First-principles data

- Al3PAs2 (P3m1), +1.5% biaxial strain in the (0001) plane, other dimensions held: GFN1-xTB (tight binding) energy relative to the unstrained cell 4.765 meV/atom, mean in-plane stress, positive in tension 2.273 GPa